crystal & symmetry & functional & valence-band separation E$_{v1}$ − E$_{v2}$ [eV] \\
\hline
Na$_3$AlAs$_2$ & Ibam & r2SCAN & 0.16 \\
Rb$_2$TeI$_2$Br$_4$ & I4/m & r2SCAN+rVV10 & 0.71 \\
ZnTiNb$_2$O$_8$ & P2 & r2SCAN & 0.14 \\
CsLuGeSe$_3$ & P2$_1$/m & r2SCAN+rVV10 & 0.37 \\
Ba2Ca2OSe2F2 & I4/mmm & r2SCAN & 0.00 \\
Rb$_3$Na$_2$Cl$_3$F$_2$ & I4/mmm & r2SCAN+rVV10 & 0.00 \\
C$_8$H$_{10}$ClN$_3$O$_2$ & P-1 & r2SCAN+rVV10 & 0.01 \\
Sr$_6$Si$_2$NBr & Fm-3m & r2SCAN+rVV10 & 0.00 \\
K$_3$Sc$_2$AlSe$_6$ & C2/m & r2SCAN+rVV10 & 0.00 \\
Ra$_3$TiO$_5$ & I4/mcm & r2SCAN & 0.00 \\
Na2HoIO6 & P21/c & r2SCAN & 0.00 \\
W$_2$TeSe$_3$ & P3m1 & r2SCAN+rVV10 & 0.37 \\